Computed values

crystal	symmetry	case	theory	remark	result	lab value
bronze-phase titanium(IV) oxide	-	-2% uniaxial strain along [010]	PBEsol	doubtful	hole effective mass (harmonic mean over directions) 3.407 mₑ	unstrained TiO2 (anatase, I41/amd): hole mass = 0.8 m_e
Ba2HgFeS4	P4/mmm	-	SevenNet-l3i5 (machine-learned potential)	-	bulk modulus B 40 GPa	-
Nb4W2C3	C2/m	-	LAK	-	theoretical E_gap 0.00 eV	-
MgHg3Zn4S8	Pm	+2.25% uniaxial strain along [100]	LDA	-	electron band mass 0.09 mₑ	-
Tb2Fe14Ga3C2	C2/m	-	PBE	-	average volume per atom 12.8 Å^3/atom	-
Ru3Pt	Pm-3m	-	PBE	-	bulk modulus B 295 GPa	-
Cd2SSe	P3m1	+2.25% biaxial strain in the (0001) plane, other dimensions held	Stillinger-Weber (force field)	-	strain energy 11.29 meV/atom; average in-plane stress (σ_xx + σ_yy)/2 (tensile > 0) 2.948 GPa	-
NaMgGaO3	C2/c	-	PBE	-	electron band mass 0.31 mₑ	-